r2SCAN+rVV10//rev-vdW-DF2 run on splitting of adsorbed H₂ into 2 hydrogen adatoms on the (0001) surface of ruthenium precovered with 1.3 ethylcyclopentadienyl ligands per square nanometer, 1.59 nm² surface supercell (remark: not checked against measurements; an adsorbed state may be short-lived) finished: reaction energy E_rxn, non-interacting separate adsorbates = -0.76 eV
HSE06 ΔSCF run on Si₀.₇₅Ge₀.₂₅(001) channel strained to Si with HfO₂/SiO₂ as gate dielectric, O atom (bonded to 2 Si at 1.61 to 1.68 Å with an angle of 139°; 1.6 Å from the defect's centre; 0.2 Å into the Si0.75Ge0.25 from the Si0.75Ge0.25/SiO2 interface at the channel's upper face) at a Si dangling bond (backed by one Ge, one O and one Si) (charge +1; 0.9 Å into the Si0.75Ge0.25 from the Si0.75Ge0.25/SiO2 interface at the channel's upper face) in a stack (remark: atoms' shifts narrowly missed their lab check; one small model of the interface; the alloy is an ordered stand-in) finished: ΔEB(O 1s) relative to the same atom in the defect-free system = 0.66 eV